Computed values

Within hybrid DFT (HSE06), copper on the zinc site paired with an oxygen monovacancy in ZnO (charge +2, spin 1/2, about Cs symmetry, nucleus: Zn with 4 O at 1.95 to 2.01 Å, 3.15 Å from the atom with the most spin, mean of 2 alike) (remark: the isotropic part lacks core polarization) is found to have an isotropic ⁶⁷Zn hyperfine coupling a of 0.65 MHz and an axial ⁶⁷Zn hyperfine coupling b (A∥ = a + 2b) of 0.70 MHz.